First-principles data

1. tetragonal HfTiNbAu in P4mm: DFT-PBEsol (remark: without LO-TO splitting) ω_max(Γ) 247 cm-1
2. In2MnZnF6 in Fm-3m: MACE-MPA-0 (machine-learned potential) (remark: without LO-TO splitting) ω_max(Γ) 422 cm-1
3. rhombohedral ScBiSb2Te6 in R3m: r2SCAN+rVV10 (remark: without LO-TO splitting) ω_max(Γ) 233 cm-1
4. tetragonal K2SrSnTe4 in I-42m: DFT-r2SCAN (remark: without LO-TO splitting) ω_max(Γ) 179 cm-1